Computed values

[DD-PBE0 on HSE06 geometries] zinc-blende gallium arsenide (space group F-43m, No. 216), Si_As–Zn_Ga center, charge -1, spin 1/2, about C3v symmetry, nucleus: As with 4 Ga at 2.45 to 2.48 Å, 3.95 Å from the atom with the most spin, mean of 3 alike (remark: rough, as it's sensitive to the k-mesh): ⁷⁵As NQCC = -6.81 MHz